Ga7N2P5 (space group I-4m2), +2.25% uniaxial strain along [001] / PBEsol / E_strain: 2.784 meV atom⁻¹ / σ_uniaxial (tensile > 0): 2.375 GPa
Nb2Ni2Si3Ge (space group P4mm) / HSE06 (remark: without LO-TO splitting) / ω_max(Γ): 383 1/cm
SiO2 (space group C2) / PBEsol / calculated electronic band gap: 5.7 eV; vs lab value: SiO2 (phase not stated): band gap = 8.95 eV
GaLa2Te (space group P4/mmm) / N12 / volume per atom: 31 Å³ per atom
Al4BN4Sb (space group R3m) / r2SCAN / mass density: 3.936 g/cm^3 / average nearest-neighbor distance: 1.894 Å / cell length a: 2.994 Å / c: 48.34 Å / average distance from the Sb site to the atoms in its nearest-neighbour shell: 2.376 Å
Ba2In2O5 (space group C2/m) / r2SCAN / mass density: 6.273 g/cm^3 / average nearest-neighbor distance: 2.202 Å / cell length a: 11.83 Å / b lattice parameter: 4.357 Å / c: 6.355 Å / β angle of the conventional unit cell: 109.2 degrees
IrCo2TiSi5 (space group P3m1) / PET-OMat-S (machine-learned potential) / volume per atom: 14 Å³ per atom
Ga6AgBa (space group P4/mmm) / r2SCAN / calculated electronic band gap: 0.0 eV
K2Se5 (space group C2/m), at 1 GPa / r2SCAN / harmonic average of the effective mass of holes over crystal directions: 0.422 m_e
CuAuNi2N (space group P4/mmm) / PET-OMat-S (machine-learned potential) / elastic tensor component C44: 52.25 GPa / Γ-point frequency of the computational cell's topmost phonon branch: 539.8 1/cm / Poisson's ratio from the Hill-averaged bulk and shear moduli: 0.347 / vL (polycrystal): 4.870 km s⁻¹ / shear sound speed (polycrystalline): 2.357 km s⁻¹ / ΘD (elastic): 349.5 K
Sr2GeO4 (space group Fddd), +1.6% uniaxial strain along [100] / HSE06 / calculated smallest direct gap: 5.297 eV
Cd6S2SeTe3 (space group Cm), -2% biaxial strain in the (001) plane / r2SCAN / harmonic average of the effective mass of holes over crystal directions: 0.236 m_e / E_strain: 4.525 meV atom⁻¹ / average in-plane stress (tensile positive): -1.100 GPa